Pt2TiO6 (space group Pnnm, #58) was studied in r2SCAN+U, where its proportion of the positive part of the thermal expansion coefficient α at room temperature cancelled by phonons with Grüneisen parameter γ < 0, from r2SCAN with a Hubbard U correction equals 0.00 % and its mean linear CTE at room temperature (r2SCAN+U, full QHA) equals 5.8 ×10⁻⁶ K⁻¹.